Crystal, Symmetry, System, Method, Remark, Result
CdCu₂GeTe₄, #121, "Sn-on-Cd substitution, 1/5 substitution", PET-OMat-S (machine-learned potential), -, substitution energy E_sub 0.96 eV
SrCaHf2O6, Imm2, "Nb substituting for Hf, 1 in 6", AK13, -, total spin magnetic moment of the cell 0.997 μ_B; maximum site-projected spin moment 0.833 μ_B
Br₃ClCs₂Hg(100) surface, #71, 8.2 Å slab, HSE, -, calculated electronic band gap 2.26 eV
AlGa₅P₆, #25, "neutral P vacancy defect (site 3 of 4), 24-site supercell", SCAN+rVV10, "doubtful: the moment doesn't fit the electron count, so bands are partly filled on this k-mesh", total spin magnetic moment of the cell 0.889 μ_B; maximum site-projected spin moment 0.125 μ_B
orthorhombic perovskite AlO₃Sc, -, "C-on-O substitution (site 1 of 2), 4.17% C doping", r²SCAN, -, total spin magnetic moment of the cell 2 μ_B; maximum site-projected spin moment 1.048 μ_B
O₃TiW, #12, -, SCAN+rVV10, -, DOS near EF (about ±0.2 eV) 0.563 states/eV per atom
Zr2WTiTe8, C2/m, "sheet, 1 layer", optB86b-vdW, -, work function φ 4.87 eV
KNaC2, Pnma, "(010) surface, 13.6 Å film", r2SCAN+D3(BJ)-ATM, -, surface energy σ 0.57 J/m²
η-Cu₂OTi₄, -, "Li-on-Cu substitution, 1/8 substitution", r²SCAN, -, a-axis lattice constant 11.39 Å; mean dopant-site bond length (CN = 12) 2.708 Å; change in average atomic volume 0.116 %
MgNb₂O₈Zr, #3, -, B3PW91, -, calculated largest spacing between adjacent energy levels near the Fermi level 5.253 eV; calculated HOMO-LUMO gap 5.253 eV
Pb4SnSe4Te, Cm, "neutral Sn interstitial, 30-atom cell, from the pure elements", optB86b-vdW, doubtful: it includes the strain energy of another functional's geometry, formation energy 2.26 eV
Al₅As₈BGa₂, #42, "neutral As vacancy defect (site 2 of 4), 32-atom supercell, elemental reference states", r²SCAN, -, formation energy 4.27 eV
AlPtY₄Zn₂, #166, "Ga-on-Zn substitution, 1/8 substitution", HSE, -, DOS near EF (about ±0.4 eV) 0.422 states/eV per atom
Cu2Sb-type AlGeMn, #129, "As-on-Al substitution, 1/8 substitution", PBEsol+DMFT, -, maximum long-time d-shell magnetic moment in the paramagnetic phase 2.207 μ_B; largest instantaneous d-electron local moment 2.765 μ_B
SSe, #19, "Cl-on-Se substitution (site 2 of 2), 1/16 substitution", rVV10, -, total spin magnetic moment of the cell 1 μ_B; maximum site-projected spin moment 0.279 μ_B
CuGaO₆Si₂, #146, "neutral Ga antisite on the Si site (site 2 of 2), 40-site supercell", PBEsol+D3(BJ), doubtful, total spin magnetic moment of the cell 0.001 μ_B; maximum site-projected spin moment 0.000 μ_B
InN₈Sc₄Y₃, #115, "neutral N vacancy defect (site 4 of 4), 32-atom supercell, elemental reference states", vdW-DF-C09, doubtful: it includes the strain energy of another functional's geometry, formation energy 3.41 eV
MgFeCr3AlO8, R3m, "neutral H interstitial, 28-atom cell", vdW-DF-C09, not the ground state, DOS near EF (about ±0.4 eV) 0.233 states/eV per atom; DOS spin polarization near EF -98.23 %; total spin magnetic moment of the cell 25 μ_B; maximum site-projected spin moment 3.449 μ_B
NaN3, R-3m, "(10-10) surface, 6.3 Å film", DFT-LDA, -, CBM depth below vacuum 3.13 eV
Ge₆STe₅, #6, "neutral Ge vacancy defect (site 3 of 6), 24-atom supercell, elemental reference states", vdW-DF-cx, doubtful: it includes the strain energy of another functional's geometry, formation energy 1.16 eV
MoV4SSe9, R3m, -, r2SCAN+D3(BJ), -, DOS near EF (about ±0.4 eV) 0.207 states/eV per atom; DOS spin polarization near EF 7.93 %; maximum site-projected spin moment 1.188 μ_B
Au₂Bi₄Rh, #12, "neutral Rh antisite on the Au site (next to 2 Au and 6 Bi), 28-atom supercell, elemental reference states", GGA-PBEsol, -, formation energy 0.16 eV
Sr6N2OF3, C2/m, -, HSE, doubtful: it includes the strain energy of another functional's geometry, formation energy per atom -2.11 eV per atom
Zr5Ti3N8, P2/m, "neutral Ti vacancy (site 3 of 3), 32-atom cell", GGA-PBEsol, -, DOS near EF (about ±0.4 eV) 0.325 states/eV per atom
In₆ScY, #123, "Cd-on-In substitution (next to 8 In and 4 Y), 1/24 substitution", HSE, -, DOS near EF (about ±0.4 eV) 0.372 states/eV per atom
AuH₂Li(112̄0) surface, #166, 4.7 Å slab, GGA-PBEsol, -, CBM depth below vacuum 3.49 eV
Cu₂GaNi₅, #139, "neutral Ga vacancy defect, 32-atom supercell, elemental reference states", N12, doubtful: it includes the strain energy of another functional's geometry, formation energy 3.68 eV
AlCuTe₂, #122, "Ti-on-Al substitution, 1/8 substitution", GGA-PBEsol, -, total spin magnetic moment of the cell 1.001 μ_B; maximum site-projected spin moment 0.841 μ_B
C₄Hf₆N₃Nb, #8, "neutral N vacancy defect (site 2 of 3), 42-site supercell", r²SCAN, -, DOS near EF (about ±0.4 eV) 0.197 states/eV per atom
AgAs₂CuSr₂, #187, -, SOGGA11, -, calculated HOMO-LUMO gap 0.163 eV
KBa2BiO, P4/mmm, "neutral Bi vacancy, 40-atom cell, from the pure elements", AM05, doubtful: it includes the strain energy of another functional's geometry, formation energy 3.05 eV
Hf₅Ni₄TiZn₂, #139, -, r²SCAN, doubtful: the cell and its end members may not have kept one structure, alloy formation enthalpy from the P4/mmm parent compounds Ti₃Ni₂Zn and Hf₃Ni₂Zn 13.83 meV per atom